When a (100)-oriented Ba2 Cu2 O3 surface in C2/m (19.4 Å film) is calculated with HSE06 hybrid DFT, the calculated band gap is 3.2 eV.
We ran MACE-MPA-0 (machine-learned potential) on Sb_Ge in Ba1 Ge1 O5 Zr1 in C2/c (1 in 4) and found that its substitution energy is 1.9 eV.
When a (110)-oriented Al2 Co3 Mg1 surface in P4/mmm (6.1 Å film) is calculated with r2SCAN meta-GGA, the magnetic moment is 0.6 μB per atom.
We ran r2SCAN meta-GGA on RbKMoCl4Br2 in C2 and found that its magnetic moment is 0.2 μB per atom.